formula  symmetry  case  functional  remark  result
Ge2 Sn1  Cm  -  BLYP  -  N(E) within ~0.4 eV of E_F 0.117 states/eV per atom
In1 S3 Sb1  C2/m  -  rVV10  doubtful  reciprocal of the direction-averaged inverse hole effective mass 0.834 m₀
Au1 Ba1 La1 Te3  Cmcm  neutral V_Au, 36-atom cell, from the pure elements  HSE06 hybrid DFT  doubtful: it includes the strain energy of another functional's geometry  E_f 1.27 eV
Ag2 Mg1 Sr1 Zn2  P-3m1  (11-20) face, 4.5 Å film  r2SCAN meta-GGA  -  average nearest-neighbour interatomic distance 2.790 Å; separation of the film's two opposite outermost atomic planes 2.355 Å; smallest interatomic separation 2.631 Å
Cr1 Cs1 F6 Mn1  P312  neutral Cr_i, 27-atom cell  vdW-DF-C09  -  total spin moment m_s of the cell 30 μ_B; largest local magnetic moment (spin contribution) 4.590 μ_B
cubic perovskite RbUO3  -  Na_Rb, 1 in 8  TASK  -  total spin moment m_s of the cell 8.001 μ_B; largest local magnetic moment (spin contribution) 1.151 μ_B
Bi1 In3 Se6  P21/m  -  MACE-MPA-0+D3(BJ) (machine-learned potential)  -  min. optical phonon freq. at Γ (imag. as negative) 21.51 cm^-1
Al1 As6 Ga2 In3  Pm  neutral As_Ga (site 1 of 2), 24-atom cell, from the pure elements  DFT (PBEsol)  -  E_f 1.66 eV